Computed values

surface reaction Si2H6(ads) + F(ads) → SiH3SiH2(ads) + HF(ads) on Si-terminated hexagonal MoSi2(10-11) | harmonic transition-state theory on RPBE//rev-vdW-DF2 (remark: a bond is so stretched that an adsorbate may be little more than its pieces) | base-10 logarithm of the per-site reverse rate constant in s⁻¹ at 300 °C and unit coverages: 3.8
the reaction Ru(acac)(CO)* → Ru(acac)* + CO* on Ru(10-11), acac: acetylacetonate | harmonic transition-state theory on rev-vdW-DF2 (remark: this method missed its lab check on barriers; close to its periodic image, so may depend on the cell's size) | base-10 logarithm of the per-site reverse rate constant in s⁻¹ at 300 °C and unit coverages: 8.8
conversion of surface-bound Al(CH3)3 and MoI4 into surface-bound Al(CH3)3I and MoI3 on Mo(110) | harmonic transition-state theory on rev-vdW-DF2 (remark: this method missed its lab check on barriers; an adsorbate has partly split; a pose with a barely broken bond is lower; a bond is so stretched that an adsorbate may be little more than its pieces; close to its periodic image, so may depend on the cell's size; a lower minimum than the products' lies just after the saddle; only an estimate, as no saddle converged; a reactant or product has no intact minimum) | base-10 logarithm of the per-site reverse rate constant in s⁻¹ at 300 °C and unit coverages: 13.1
MoF6_ads + H_ads → MoF5_ads + HF_ads on Mo2N(001) (β phase, Mo/N-terminated) | harmonic transition-state theory on r2SCAN+rVV10//rev-vdW-DF2 (remark: the same calculation in rev-vdW-DF2 missed its lab check on barriers; may include the slab's own magnetism; the saddle has no imaginary mode on a rigid slab; a lower path, on which other bonds change too, may exist; a lower minimum than the products' lies just after the saddle) | base-10 logarithm of the per-site reverse rate constant in s⁻¹ at 300 °C and unit coverages: -8.8